At the transition-state theory on optB88-vdW//r²SCAN+rVV10 level, H2 adsorbed on methylated amorphous SiO2 (a model of SiOCH), with 2.8 Si-CH3 and 1.4 OH per nm², carrying the product of O-H* + MoF6 → O-MoF5* + HF (1.45 nm² cell) (remark: not checked against measurements; one patch of a glass that a learned potential made; the slab may have a lower form) shows an Arrhenius Ea for molecular desorption at 250 °C of 0.06 eV, a log10[k_des,mol (s⁻¹)] at 150 °C of 11.7, a log10[k_des,mol (s⁻¹)] at 250 °C of 11.8, a log10[k_des,mol (s⁻¹)] at 350 °C of 11.9 and a log10[k_des,mol (s⁻¹)] at 450 °C of 11.9.